DFT results

When the Co interstitial in 4H-carborundum (net magnetization 1 μB (q = 0), 0 μB (q = -1)) is calculated with DFT-HSE06 (remark: one charge is never the lowest (negative U); such barriers missed their lab check, and real ones can be far lower), the height of the crossing point above the initial-state minimum in the configuration coordinate diagram, electron capture at q = 0 is 0.51 eV, the Marcus-theory energy barrier to electron capture, initial charge 0 is 0.42 eV and the nonradiative hole capture barrier in the Marcus approximation, charge state -1 before capture is 2.12 eV.

When a Rh atom occupying a Hf lattice site in monoclinic hafnium(IV) oxide (P21/c) (net magnetization 1 μB (q = -4), 0 μB (q = -5)) is calculated with DFT-r2SCAN (remark: one charge is never the lowest (negative U); such barriers missed their lab check, and real ones can be far lower), the height of the crossing point above the initial-state minimum in the configuration coordinate diagram, electron capture at q = -4 is 0.14 eV and the Marcus-theory energy barrier to electron capture, initial charge -4 is 0.10 eV.

When the C interstitial in β-trisilicon tetranitride (net magnetization 0 μB (q = +2), 1 μB (q = +1)) is calculated with DD-r²SCAN (remark: such barriers missed their lab check, and real ones can be far lower), the classical barrier for hole capture at charge state +1 (configuration-coordinate diagram) is 0.04 eV and the nonradiative hole capture barrier in the Marcus approximation, charge state +1 before capture is 0.00 eV.

We ran HISS on the H interstitial complexed with substitutional C in diamond cubic elemental silicon (Fd-3m) (net magnetization 1 μB (q = 0), 0 μB (q = -1)) (remark: from an extrapolated curve; such barriers missed their lab check, and real ones can be far lower) and found that its classical barrier for hole capture at charge state -1 (configuration-coordinate diagram) is 1.99 eV.